Relaxed structures from a DFT study of Zn at the coincidence interface of Mo(110) with N-terminated TiN(111)

They can include metastable forms and reference structures, such as a clean host or a free molecule. Learned potentials proposed many of the starting structures, and made any amorphous part.

A periodic cell (Mo82N52Ti39Zn), relaxed in r2SCAN with the first 40 atoms held:
174
Lattice="7.2762 2.5725 0 -1.819 12.8626 0 -0.2757 -3.5504 21.373" pbc="T T T"
Ti 0.015 -1.74 17.378
Ti 2.944 -1.738 17.407
Ti 1.447 0.794 17.412
Ti 4.363 0.821 17.388
Ti 2.827 3.326 17.446
Ti 5.783 3.336 17.439
Ti 4.052 11.103 17.44
Ti -0.108 3.313 17.484
Ti 4.223 5.902 17.507
Ti -0.28 8.522 17.497
Ti 1.272 5.947 17.57
Ti 2.655 8.497 17.606
Ti 5.615 8.504 17.551
N -0.018 -0.075 18.58
N 2.939 -0.001 18.638
N 1.364 2.379 18.619
N 4.292 2.438 18.578
N 1.493 -2.5 18.743
N 5.896 0.07 18.739
N 2.763 4.922 18.721
N 5.657 4.893 18.734
N -0.099 4.889 18.769
N 4.308 7.502 18.804
N 2.532 10.395 18.79
N 5.403 10.395 18.83
N 1.118 7.726 18.938
Mo 1.327 3.854 20.045
Mo 0.167 -1.526 20.117
Mo 2.932 -1.48 20.129
Mo 4.039 3.883 20.07
Mo 5.771 6.43 20.092
Mo 2.882 6.502 20.074
Mo -0.609 1.146 20.228
Mo 2.06 1.147 20.243
Mo 4.737 1.131 20.185
Mo -0.511 8.806 20.2
Mo 3.935 11.397 20.162
Mo 0.17 6.25 20.304
Mo 4.79 8.903 20.287
Mo 2.164 9.014 20.381
Mo 1.474 3.442 1.006
Mo 4.186 3.445 1.037
Mo 6.006 6.032 0.974
Mo 0.537 6.054 1.009
Mo 3.26 6.055 0.967
Mo 2.374 8.618 1.021
Mo 5.087 8.635 1.015
Mo 2.348 0.885 1.086
Mo 6.91 3.441 1.05
Mo -0.371 8.589 1.1
Mo -1.281 11.184 1.119
Mo 1.452 11.162 1.124
Mo 4.185 11.159 1.113
Mo 3.275 13.772 1.15
Mo 0.52 2.177 3.279
Mo 3.24 2.18 3.293
Mo 5.979 2.177 3.298
Mo -0.35 4.744 3.255
Mo 2.37 4.742 3.267
Mo 5.074 4.749 3.269
Mo 1.484 7.31 3.277
Mo 4.206 7.314 3.262
Mo 0.539 9.885 3.331
Mo 3.286 9.878 3.307
Mo 6.021 9.876 3.298
Mo -0.383 12.459 3.312
Mo 2.351 12.455 3.321
Mo 5.09 12.451 3.331
Mo 2.351 0.88 5.51
Mo 4.216 3.447 5.518
Mo 1.461 3.469 5.487
Mo 6.912 3.469 5.5
Mo 0.56 6.03 5.5
Mo 3.287 6.028 5.506
Mo 6.017 6.033 5.505
Mo -0.354 8.584 5.513
Mo 2.371 8.59 5.508
Mo 5.106 8.595 5.503
Mo 1.444 11.152 5.519
Mo 4.177 11.152 5.522
Mo 3.233 13.713 5.488
Mo -1.325 11.176 5.55
Mo 1.419 -0.438 7.725
Zn 5.952 2.051 7.722
Mo 0.576 2.169 7.73
Mo 3.218 2.155 7.709
Mo -0.289 4.777 7.722
Mo 2.439 4.784 7.716
Mo 1.515 7.327 7.743
Mo 4.254 7.349 7.721
Mo 2.314 12.436 7.744
Mo 5.083 12.381 7.749
Mo 5.157 4.759 7.76
Mo -1.233 7.305 7.756
Mo 0.529 9.863 7.763
Mo 3.285 9.858 7.768
Mo 4.528 0.778 10.039
Mo 5.801 3.392 10.031
Mo 2.668 8.444 10.036
Mo 5.57 8.446 10.047
Mo -0.209 8.462 10.036
Mo 4.169 11.043 10.03
Mo -1.601 11.107 9.993
Mo 1.305 11.055 10.02
Mo 1.556 0.754 10.069
Mo -0.146 3.317 10.075
Mo 2.841 3.318 10.059
Mo 1.213 5.879 10.052
Mo 4.147 5.894 10.061
N 3.035 -0.051 11.285
N 0.039 -0.03 11.287
N 1.371 2.541 11.317
N 4.35 2.542 11.296
N 2.716 5.083 11.34
N 5.667 5.088 11.324
N 1.228 7.606 11.347
N 4.137 7.623 11.35
N -0.221 10.213 11.291
N 2.703 10.177 11.323
N 5.603 10.18 11.33
N 4.162 12.795 11.28
N -0.22 5.065 11.353
Ti 1.521 -0.918 12.518
Ti -0.065 1.674 12.541
Ti 2.884 1.681 12.542
Ti 5.852 1.654 12.514
Ti 2.635 11.928 12.52
Ti 1.31 4.236 12.588
Ti 4.261 4.23 12.571
Ti -0.207 6.775 12.611
Ti 2.724 6.781 12.611
Ti 5.652 6.778 12.611
Ti -1.713 9.343 12.556
Ti 1.218 9.344 12.582
Ti 4.147 9.341 12.604
N 0.062 -1.79 13.724
N 1.449 0.786 13.717
N 4.397 0.787 13.714
N 5.776 3.358 13.731
N 1.176 11.065 13.747
N -0.124 3.362 13.784
N 2.822 3.365 13.76
N 1.268 5.933 13.813
N 4.205 5.933 13.802
N -0.239 8.488 13.791
N 2.684 8.489 13.809
N 5.612 8.494 13.812
N 4.104 11.059 13.768
Ti 0.003 -0.075 14.972
Ti 2.949 -0.086 14.977
Ti 5.875 -0.088 14.991
Ti 1.376 2.481 14.981
Ti 4.333 2.496 14.982
Ti 2.761 5.054 15.032
Ti 5.705 5.054 15.002
Ti -0.29 10.201 15.015
Ti 2.649 10.198 15.045
Ti -0.177 5.053 15.069
Ti 1.236 7.63 15.095
Ti 4.162 7.635 15.093
Ti 5.588 10.206 15.068
N 1.483 -0.924 16.181
N 4.418 -0.924 16.212
N -0.068 1.632 16.208
N 2.878 1.639 16.181
N 5.821 1.646 16.173
N 4.267 4.203 16.238
N -1.743 9.359 16.247
N 1.316 4.205 16.282
N -0.211 6.771 16.338
N 2.719 6.773 16.34
N 5.659 6.771 16.305
N 4.122 9.345 16.334
N 1.201 9.351 16.297

A periodic cell (Mo82N52Ti39Zn), relaxed in r2SCAN with the first 40 atoms held:
174
Lattice="7.2762 2.5725 0 -1.819 12.8626 0 -0.2757 -3.5504 21.373" pbc="T T T"
Ti 0.015 -1.74 17.378
Ti 2.944 -1.738 17.407
Ti 1.447 0.794 17.412
Ti 4.363 0.821 17.388
Ti 2.827 3.326 17.446
Ti 5.783 3.336 17.439
Ti 4.052 11.103 17.44
Ti -0.108 3.313 17.484
Ti 4.223 5.902 17.507
Ti -0.28 8.522 17.497
Ti 1.272 5.947 17.57
Ti 2.655 8.497 17.606
Ti 5.615 8.504 17.551
N -0.018 -0.075 18.58
N 2.939 -0.001 18.638
N 1.364 2.379 18.619
N 4.292 2.438 18.578
N 1.493 -2.5 18.743
N 5.896 0.07 18.739
N 2.763 4.922 18.721
N 5.657 4.893 18.734
N -0.099 4.889 18.769
N 4.308 7.502 18.804
N 2.532 10.395 18.79
N 5.403 10.395 18.83
N 1.118 7.726 18.938
Mo 1.327 3.854 20.045
Mo 0.167 -1.526 20.117
Mo 2.932 -1.48 20.129
Mo 4.039 3.883 20.07
Mo 5.771 6.43 20.092
Mo 2.882 6.502 20.074
Mo -0.609 1.146 20.228
Mo 2.06 1.147 20.243
Mo 4.737 1.131 20.185
Mo -0.511 8.806 20.2
Mo 3.935 11.397 20.162
Mo 0.17 6.25 20.304
Mo 4.79 8.903 20.287
Mo 2.164 9.014 20.381
Mo 1.46 3.442 1.007
Mo 4.175 3.444 1.036
Mo 5.994 6.038 0.966
Mo 0.528 6.059 1.003
Mo 3.246 6.053 0.975
Mo 2.365 8.618 1.02
Mo 5.074 8.637 1.019
Mo 2.335 0.889 1.082
Mo 6.899 3.44 1.055
Mo -0.388 8.595 1.105
Mo -1.296 11.183 1.115
Mo 1.44 11.169 1.133
Mo 4.171 11.157 1.109
Mo 3.262 13.772 1.148
Mo 0.489 2.18 3.274
Mo 3.216 2.177 3.287
Mo 5.955 2.178 3.306
Mo -0.37 4.738 3.266
Mo 2.337 4.749 3.254
Mo 5.05 4.746 3.268
Mo 1.458 7.311 3.284
Mo 4.181 7.314 3.26
Mo 0.525 9.876 3.322
Mo 3.262 9.879 3.311
Mo 5.999 9.875 3.292
Mo -0.409 12.457 3.309
Mo 2.327 12.456 3.324
Mo 5.054 12.462 3.348
Mo 2.288 0.858 5.483
Mo 1.457 3.444 5.519
Mo 4.15 3.475 5.49
Mo 6.867 3.456 5.5
Mo 0.525 6.022 5.501
Mo 3.257 6.03 5.507
Mo 5.98 6.035 5.491
Mo -0.396 8.589 5.522
Mo 2.344 8.589 5.51
Mo 5.074 8.599 5.502
Mo -1.323 11.154 5.517
Mo 1.406 11.151 5.523
Mo 4.153 11.153 5.516
Mo 5.001 0.89 5.552
Mo 1.351 -0.426 7.731
Zn 3.187 2.065 7.724
Mo 5.932 2.145 7.712
Mo 0.461 2.175 7.726
Mo 5.093 4.748 7.737
Mo -0.333 4.782 7.708
Mo 2.386 4.762 7.747
Mo 1.478 7.336 7.735
Mo 4.213 7.335 7.731
Mo 2.294 12.378 7.736
Mo -1.266 7.308 7.756
Mo 0.492 9.848 7.771
Mo 3.254 9.863 7.765
Mo 5.008 12.428 7.761
Mo 1.606 0.772 10.046
Mo 4.599 0.829 9.993
Mo 2.845 3.388 10.034
Mo 2.676 8.444 10.046
Mo 5.575 8.441 10.046
Mo -0.217 8.452 10.035
Mo 4.186 11.041 10.033
Mo -1.589 11.058 10.017
Mo 1.284 11.053 10.025
Mo -0.112 3.32 10.058
Mo 5.887 3.309 10.078
Mo 1.219 5.884 10.056
Mo 4.197 5.88 10.08
N 3.069 -0.051 11.271
N 0.108 -0.04 11.28
N 1.397 2.542 11.303
N 4.365 2.549 11.293
N -0.21 5.068 11.347
N 2.733 5.079 11.336
N 5.709 5.102 11.33
N 1.233 7.61 11.349
N -0.193 10.189 11.316
N 2.704 10.183 11.321
N 5.607 10.171 11.339
N 4.151 12.795 11.282
N 4.144 7.621 11.357
Ti 1.534 -0.921 12.514
Ti 2.915 1.671 12.521
Ti 5.866 1.664 12.513
Ti 2.648 11.924 12.529
Ti -0.051 1.682 12.558
Ti 1.33 4.221 12.581
Ti 4.276 4.241 12.56
Ti -0.195 6.77 12.612
Ti 2.731 6.777 12.622
Ti 5.66 6.793 12.605
Ti -1.701 9.34 12.56
Ti 1.232 9.339 12.594
Ti 4.152 9.344 12.602
N 0.071 -1.792 13.727
N 1.469 0.787 13.714
N 4.41 0.788 13.713
N 5.788 3.36 13.728
N 1.184 11.064 13.749
N -0.112 3.368 13.783
N 2.838 3.361 13.753
N 1.277 5.929 13.811
N 4.217 5.931 13.802
N -0.231 8.486 13.795
N 2.693 8.484 13.811
N 5.62 8.497 13.817
N 4.117 11.059 13.772
Ti 0.016 -0.075 14.971
Ti 2.954 -0.084 14.976
Ti 5.88 -0.089 14.995
Ti 1.389 2.48 14.981
Ti 4.344 2.497 14.976
Ti 2.768 5.051 15.03
Ti 5.718 5.053 15.001
Ti -0.281 10.202 15.018
Ti 2.656 10.2 15.043
Ti -0.166 5.053 15.07
Ti 1.242 7.63 15.101
Ti 4.169 7.632 15.091
Ti 5.592 10.205 15.068
N 1.488 -0.923 16.182
N 4.421 -0.923 16.213
N -0.062 1.633 16.208
N 2.886 1.641 16.179
N 5.827 1.647 16.172
N 4.272 4.203 16.236
N -1.739 9.359 16.247
N 1.322 4.205 16.281
N -0.209 6.771 16.339
N 2.724 6.772 16.341
N 5.662 6.77 16.306
N 4.126 9.343 16.335
N 1.205 9.35 16.3

A periodic cell (Mo82N52Ti39Zn), relaxed in r2SCAN with the first 40 atoms held:
174
Lattice="7.2762 2.5725 0 -1.819 12.8626 0 -0.2757 -3.5504 21.373" pbc="T T T"
Ti 0.015 -1.74 17.378
Ti 2.944 -1.738 17.407
Ti 1.447 0.794 17.412
Ti 4.363 0.821 17.388
Ti 2.827 3.326 17.446
Ti 5.783 3.336 17.439
Ti 4.052 11.103 17.44
Ti -0.108 3.313 17.484
Ti 4.223 5.902 17.507
Ti -0.28 8.522 17.497
Ti 1.272 5.947 17.57
Ti 2.655 8.497 17.606
Ti 5.615 8.504 17.551
N -0.018 -0.075 18.58
N 2.939 -0.001 18.638
N 1.364 2.379 18.619
N 4.292 2.438 18.578
N 1.493 -2.5 18.743
N 5.896 0.07 18.739
N 2.763 4.922 18.721
N 5.657 4.893 18.734
N -0.099 4.889 18.769
N 4.308 7.502 18.804
N 2.532 10.395 18.79
N 5.403 10.395 18.83
N 1.118 7.726 18.938
Mo 1.327 3.854 20.045
Mo 0.167 -1.526 20.117
Mo 2.932 -1.48 20.129
Mo 4.039 3.883 20.07
Mo 5.771 6.43 20.092
Mo 2.882 6.502 20.074
Mo -0.609 1.146 20.228
Mo 2.06 1.147 20.243
Mo 4.737 1.131 20.185
Mo -0.511 8.806 20.2
Mo 3.935 11.397 20.162
Mo 0.17 6.25 20.304
Mo 4.79 8.903 20.287
Mo 2.164 9.014 20.381
Mo 1.479 3.438 1.012
Mo 4.193 3.447 1.035
Mo 6.914 3.443 1.049
Mo 6.01 6.036 0.966
Mo 0.542 6.056 1.004
Mo 3.263 6.054 0.972
Mo 2.38 8.618 1.016
Mo 5.089 8.638 1.018
Mo 2.351 0.888 1.082
Mo -0.367 8.594 1.104
Mo -1.276 11.187 1.122
Mo 1.458 11.165 1.127
Mo 4.187 11.159 1.106
Mo 3.279 13.771 1.152
Mo 0.524 2.183 3.279
Mo 3.254 2.179 3.296
Mo 5.988 2.184 3.303
Mo -0.342 4.748 3.256
Mo 5.092 4.743 3.281
Mo 2.374 4.752 3.254
Mo 1.49 7.314 3.282
Mo 4.216 7.319 3.256
Mo 0.561 9.877 3.316
Mo 3.285 9.889 3.317
Mo 6.028 9.88 3.295
Mo -0.377 12.461 3.304
Mo 2.362 12.461 3.325
Mo 5.097 12.451 3.329
Mo -0.325 0.871 5.537
Mo 2.374 0.897 5.5
Mo 1.473 3.468 5.493
Mo 4.199 3.478 5.482
Mo 0.57 6.032 5.498
Mo 3.299 6.038 5.504
Mo 6.024 6.035 5.504
Mo -0.35 8.59 5.523
Mo 2.391 8.591 5.501
Mo 5.115 8.599 5.499
Mo -1.298 11.144 5.491
Mo 1.423 11.175 5.549
Mo 4.191 11.159 5.522
Mo 3.273 13.739 5.516
Zn 1.41 -0.507 7.723
Mo 3.268 2.139 7.699
Mo 5.93 2.147 7.709
Mo -0.275 4.793 7.709
Mo 2.456 4.787 7.72
Mo 5.163 4.779 7.736
Mo 1.528 7.328 7.74
Mo 4.265 7.349 7.727
Mo 2.338 12.419 7.743
Mo 0.59 2.192 7.763
Mo -1.222 7.309 7.761
Mo 0.576 9.823 7.759
Mo 3.305 9.877 7.763
Mo 5.074 12.45 7.759
Mo 1.521 0.816 10.044
Mo 4.525 0.779 10.047
Mo 5.561 8.443 10.037
Mo -0.224 8.466 10.035
Mo 2.671 8.455 10.038
Mo 4.187 11.043 10.026
Mo -1.659 11.067 10.035
Mo 1.284 11.087 10.002
Mo -0.176 3.325 10.066
Mo 2.818 3.32 10.061
Mo 5.832 3.319 10.075
Mo 1.205 5.881 10.051
Mo 4.149 5.889 10.061
N 0.052 -0.038 11.296
N 3.009 -0.043 11.282
N 1.349 2.529 11.311
N 4.331 2.546 11.3
N -0.227 5.07 11.348
N 2.711 5.082 11.343
N 5.657 5.102 11.332
N 1.224 7.612 11.339
N -0.209 10.209 11.299
N 2.68 10.201 11.302
N 5.602 10.174 11.331
N 4.141 12.791 11.3
N 4.133 7.621 11.35
Ti 1.513 -0.925 12.518
Ti 2.88 1.673 12.516
Ti 5.833 1.668 12.525
Ti -1.716 9.349 12.544
Ti 2.632 11.93 12.537
Ti -0.076 1.672 12.557
Ti 1.31 4.218 12.589
Ti 4.249 4.247 12.574
Ti -0.208 6.773 12.614
Ti 2.714 6.786 12.612
Ti 5.644 6.789 12.605
Ti 1.215 9.344 12.582
Ti 4.138 9.349 12.594
N 0.056 -1.791 13.728
N 1.446 0.786 13.718
N 4.389 0.789 13.715
N 5.768 3.362 13.735
N 1.172 11.068 13.745
N -0.13 3.366 13.784
N 2.817 3.362 13.761
N 1.264 5.93 13.807
N 4.199 5.937 13.804
N -0.245 8.488 13.79
N 2.681 8.491 13.808
N 5.607 8.5 13.812
N 4.104 11.06 13.769
Ti -0.002 -0.074 14.977
Ti 2.942 -0.083 14.979
Ti 5.876 -0.092 14.996
Ti 1.372 2.483 14.983
Ti 4.327 2.496 14.98
Ti 2.754 5.058 15.034
Ti 5.702 5.056 15.004
Ti -0.288 10.202 15.014
Ti 2.644 10.199 15.042
Ti -0.179 5.055 15.07
Ti 1.235 7.632 15.098
Ti 4.159 7.635 15.087
Ti 5.583 10.204 15.069
N 1.48 -0.924 16.182
N 4.416 -0.924 16.212
N -0.07 1.633 16.209
N 2.876 1.641 16.181
N 5.817 1.646 16.174
N 4.263 4.204 16.238
N -1.742 9.359 16.247
N 1.315 4.207 16.282
N -0.213 6.773 16.337
N 2.72 6.774 16.341
N 5.656 6.772 16.306
N 4.12 9.345 16.333
N 1.2 9.35 16.299

A periodic cell (Mo82N52Ti39Zn), relaxed in r2SCAN with the first 40 atoms held:
174
Lattice="7.2762 2.5725 0 -1.819 12.8626 0 -0.2757 -3.5504 21.373" pbc="T T T"
Ti 0.015 -1.74 17.378
Ti 2.944 -1.738 17.407
Ti 1.447 0.794 17.412
Ti 4.363 0.821 17.388
Ti 2.827 3.326 17.446
Ti 5.783 3.336 17.439
Ti 4.052 11.103 17.44
Ti -0.108 3.313 17.484
Ti 4.223 5.902 17.507
Ti -0.28 8.522 17.497
Ti 1.272 5.947 17.57
Ti 2.655 8.497 17.606
Ti 5.615 8.504 17.551
N -0.018 -0.075 18.58
N 2.939 -0.001 18.638
N 1.364 2.379 18.619
N 4.292 2.438 18.578
N 1.493 -2.5 18.743
N 5.896 0.07 18.739
N 2.763 4.922 18.721
N 5.657 4.893 18.734
N -0.099 4.889 18.769
N 4.308 7.502 18.804
N 2.532 10.395 18.79
N 5.403 10.395 18.83
N 1.118 7.726 18.938
Mo 1.327 3.854 20.045
Mo 0.167 -1.526 20.117
Mo 2.932 -1.48 20.129
Mo 4.039 3.883 20.07
Mo 5.771 6.43 20.092
Mo 2.882 6.502 20.074
Mo -0.609 1.146 20.228
Mo 2.06 1.147 20.243
Mo 4.737 1.131 20.185
Mo -0.511 8.806 20.2
Mo 3.935 11.397 20.162
Mo 0.17 6.25 20.304
Mo 4.79 8.903 20.287
Mo 2.164 9.014 20.381
Mo 1.454 3.438 1.006
Mo 4.168 3.443 1.043
Mo 5.986 6.036 0.968
Mo 0.518 6.056 1.011
Mo 3.241 6.057 0.967
Mo 2.358 8.618 1.022
Mo 5.068 8.639 1.012
Mo 2.328 0.886 1.08
Mo 6.891 3.443 1.051
Mo -0.391 8.592 1.104
Mo -1.303 11.187 1.124
Mo 1.433 11.164 1.127
Mo 4.161 11.162 1.114
Mo 3.251 13.77 1.146
Mo 0.478 2.175 3.269
Mo 3.202 2.177 3.296
Mo 5.94 2.174 3.304
Mo -0.393 4.742 3.252
Mo 2.322 4.745 3.254
Mo 5.032 4.748 3.265
Mo 1.443 7.307 3.281
Mo 4.171 7.305 3.27
Mo 0.511 9.875 3.325
Mo 3.25 9.875 3.305
Mo 5.981 9.874 3.298
Mo -0.422 12.456 3.31
Mo 2.3 12.465 3.34
Mo 5.049 12.451 3.337
Mo 2.249 0.892 5.547
Mo 6.819 3.434 5.48
Mo 1.401 3.469 5.491
Mo 4.117 3.459 5.488
Mo 0.506 6.023 5.502
Mo 3.23 6.026 5.495
Mo 5.984 6.008 5.521
Mo -0.413 8.584 5.523
Mo 2.321 8.592 5.51
Mo 5.049 8.589 5.5
Mo -1.349 11.149 5.518
Mo 1.395 11.149 5.518
Mo 4.122 11.156 5.525
Mo 3.199 13.727 5.518
Mo 1.341 -0.488 7.716
Zn 0.44 2.086 7.732
Mo 3.19 2.15 7.708
Mo 5.867 2.148 7.72
Mo 2.335 4.745 7.735
Mo -0.379 4.761 7.732
Mo 4.986 4.761 7.74
Mo -1.293 7.314 7.749
Mo 1.45 7.318 7.74
Mo 4.18 7.337 7.716
Mo 0.472 9.848 7.771
Mo 3.233 9.861 7.765
Mo 2.23 12.418 7.754
Mo 4.984 12.411 7.769
Mo 1.667 0.815 10.004
Mo 4.586 0.764 10.034
Mo -0.109 3.372 10.041
Mo -0.208 8.443 10.041
Mo 2.678 8.436 10.04
Mo 1.307 11.049 10.029
Mo 4.183 11.03 10.031
Mo -1.602 11.054 10.019
Mo 2.931 3.291 10.082
Mo 5.934 3.33 10.059
Mo 1.269 5.867 10.076
Mo 4.221 5.885 10.066
Mo 5.58 8.44 10.05
N 3.051 -0.06 11.283
N 0.135 -0.042 11.269
N 1.412 2.547 11.302
N 4.438 2.539 11.287
N -0.195 5.064 11.345
N 2.77 5.087 11.344
N 5.728 5.104 11.316
N -0.19 10.19 11.311
N 2.711 10.169 11.33
N 5.612 10.17 11.341
N 4.185 12.774 11.303
N 1.238 7.607 11.356
N 4.151 7.624 11.352
Ti 1.545 -0.922 12.514
Ti -0.021 1.673 12.536
Ti 2.925 1.68 12.52
Ti 5.879 1.657 12.518
Ti 2.664 11.918 12.533
Ti 1.342 4.233 12.579
Ti 4.289 4.247 12.574
Ti -0.19 6.767 12.625
Ti 2.738 6.785 12.613
Ti 5.678 6.78 12.595
Ti -1.686 9.334 12.571
Ti 1.236 9.339 12.593
Ti 4.162 9.338 12.606
N 0.083 -1.794 13.729
N 1.479 0.787 13.714
N 4.417 0.786 13.713
N 5.807 3.361 13.726
N -0.099 3.363 13.777
N 2.85 3.362 13.75
N 1.288 5.926 13.813
N 4.229 5.936 13.802
N -0.222 8.481 13.798
N 2.7 8.486 13.817
N 5.629 8.491 13.817
N 1.196 11.063 13.751
N 4.123 11.056 13.777
Ti 0.021 -0.076 14.972
Ti 2.96 -0.085 14.979
Ti 5.887 -0.089 14.996
Ti 1.399 2.481 14.978
Ti 4.356 2.497 14.978
Ti 2.78 5.05 15.029
Ti 5.729 5.05 15.002
Ti -0.276 10.201 15.018
Ti 2.661 10.196 15.049
Ti -0.16 5.05 15.069
Ti 1.248 7.626 15.098
Ti 4.179 7.63 15.092
Ti 5.596 10.203 15.072
N 1.492 -0.923 16.183
N 4.425 -0.924 16.214
N -0.055 1.633 16.206
N 2.891 1.641 16.178
N 5.831 1.647 16.173
N 4.277 4.203 16.237
N -1.735 9.358 16.25
N 1.326 4.204 16.281
N -0.206 6.77 16.339
N 2.727 6.772 16.341
N 5.667 6.768 16.305
N 1.208 9.348 16.302
N 4.128 9.342 16.336

A periodic cell (Mo82N52Ti39Zn), relaxed in r2SCAN with the first 40 atoms held:
174
Lattice="7.2762 2.5725 0 -1.819 12.8626 0 -0.2757 -3.5504 21.373" pbc="T T T"
Ti 0.015 -1.74 17.378
Ti 2.944 -1.738 17.407
Ti 1.447 0.794 17.412
Ti 4.363 0.821 17.388
Ti 2.827 3.326 17.446
Ti 5.783 3.336 17.439
Ti 4.052 11.103 17.44
Ti -0.108 3.313 17.484
Ti 4.223 5.902 17.507
Ti -0.28 8.522 17.497
Ti 1.272 5.947 17.57
Ti 2.655 8.497 17.606
Ti 5.615 8.504 17.551
N -0.018 -0.075 18.58
N 2.939 -0.001 18.638
N 1.364 2.379 18.619
N 4.292 2.438 18.578
N 1.493 -2.5 18.743
N 5.896 0.07 18.739
N 2.763 4.922 18.721
N 5.657 4.893 18.734
N -0.099 4.889 18.769
N 4.308 7.502 18.804
N 2.532 10.395 18.79
N 5.403 10.395 18.83
N 1.118 7.726 18.938
Mo 1.327 3.854 20.045
Mo 0.167 -1.526 20.117
Mo 2.932 -1.48 20.129
Mo 4.039 3.883 20.07
Mo 5.771 6.43 20.092
Mo 2.882 6.502 20.074
Mo -0.609 1.146 20.228
Mo 2.06 1.147 20.243
Mo 4.737 1.131 20.185
Mo -0.511 8.806 20.2
Mo 3.935 11.397 20.162
Mo 0.17 6.25 20.304
Mo 4.79 8.903 20.287
Mo 2.164 9.014 20.381
Mo 1.474 3.441 1.006
Mo 4.189 3.443 1.04
Mo 6.911 3.444 1.046
Mo 6.006 6.035 0.971
Mo 0.536 6.058 1.006
Mo 3.259 6.055 0.967
Mo 2.376 8.622 1.021
Mo 5.086 8.637 1.012
Mo 2.347 0.889 1.08
Mo -0.371 8.591 1.099
Mo -1.282 11.185 1.125
Mo 1.453 11.169 1.13
Mo 4.185 11.16 1.108
Mo 3.275 13.772 1.151
Mo -0.349 4.751 3.248
Mo 0.527 2.173 3.289
Mo 3.239 2.182 3.292
Mo 5.983 2.18 3.302
Mo 2.365 4.753 3.254
Mo 5.079 4.752 3.266
Mo 1.483 7.317 3.28
Mo 4.207 7.321 3.259
Mo 0.552 9.877 3.316
Mo 3.291 9.881 3.303
Mo 6.015 9.889 3.305
Mo -0.385 12.465 3.313
Mo 2.35 12.459 3.32
Mo 5.097 12.456 3.334
Mo 2.378 0.863 5.547
Mo 1.456 3.47 5.487
Mo 4.182 3.468 5.485
Mo 6.905 3.466 5.501
Mo 0.56 6.031 5.495
Mo 3.287 6.037 5.501
Mo 6.011 6.038 5.496
Mo -0.355 8.593 5.522
Mo 2.378 8.595 5.511
Mo 5.113 8.599 5.493
Mo 1.426 11.145 5.5
Mo -1.289 11.162 5.521
Mo 4.156 11.172 5.549
Mo 3.27 13.746 5.492
Mo 1.339 -0.43 7.739
Mo 5.909 2.097 7.704
Mo 0.553 2.186 7.732
Mo 3.223 2.173 7.722
Mo -0.287 4.791 7.71
Mo 2.44 4.79 7.715
Mo 5.154 4.779 7.734
Mo 1.518 7.336 7.744
Mo 4.26 7.345 7.722
Zn 2.31 12.385 7.73
Mo -1.215 7.32 7.758
Mo 3.331 9.837 7.766
Mo 0.556 9.897 7.767
Mo 5.075 12.412 7.763
Mo 1.209 5.875 10.046
Mo 5.569 8.441 10.042
Mo -0.207 8.455 10.034
Mo 2.662 8.453 10.038
Mo -1.603 11.066 10.022
Mo 1.246 11.059 10.036
Mo 4.174 11.05 10.019
Mo 1.572 0.77 10.072
Mo 4.535 0.812 10.052
Mo -0.174 3.316 10.059
Mo 2.822 3.303 10.072
Mo 5.848 3.321 10.056
Mo 4.146 5.889 10.061
N 3.033 -0.054 11.29
N 0.053 -0.041 11.29
N 1.345 2.548 11.317
N 4.348 2.538 11.296
N -0.221 5.064 11.35
N 2.711 5.086 11.344
N 5.662 5.095 11.328
N 1.228 7.605 11.343
N 4.134 7.624 11.347
N -0.207 10.194 11.324
N 2.698 10.188 11.317
N 5.592 10.186 11.318
N 4.158 12.791 11.285
Ti 1.514 -0.914 12.522
Ti 2.88 1.679 12.535
Ti 5.829 1.654 12.496
Ti 2.638 11.922 12.525
Ti -0.071 1.682 12.556
Ti 1.306 4.237 12.587
Ti 4.256 4.229 12.57
Ti -0.209 6.778 12.609
Ti 2.721 6.784 12.615
Ti 5.645 6.789 12.605
Ti -1.715 9.349 12.568
Ti 1.223 9.348 12.576
Ti 4.145 9.342 12.601
N 0.061 -1.788 13.727
N 1.447 0.787 13.719
N 4.393 0.786 13.715
N 5.772 3.359 13.735
N 1.175 11.066 13.75
N -0.128 3.366 13.785
N 2.82 3.362 13.758
N 1.265 5.935 13.811
N 4.203 5.931 13.799
N -0.239 8.489 13.792
N 2.683 8.489 13.81
N 5.611 8.498 13.815
N 4.105 11.061 13.769
Ti 0.003 -0.077 14.977
Ti 2.947 -0.083 14.981
Ti 5.876 -0.088 14.996
Ti 1.374 2.482 14.983
Ti 4.333 2.498 14.982
Ti 2.759 5.052 15.031
Ti 5.704 5.06 15.008
Ti -0.283 10.196 15.025
Ti 2.653 10.198 15.043
Ti -0.179 5.053 15.066
Ti 1.235 7.628 15.098
Ti 4.162 7.635 15.091
Ti 5.584 10.205 15.068
N 1.482 -0.924 16.181
N 4.417 -0.924 16.213
N -0.07 1.632 16.208
N 2.878 1.641 16.181
N 5.819 1.646 16.174
N 4.266 4.204 16.238
N -1.742 9.358 16.248
N 1.315 4.207 16.282
N -0.212 6.772 16.337
N 2.72 6.773 16.34
N 5.659 6.771 16.307
N 1.204 9.349 16.3
N 4.122 9.344 16.336
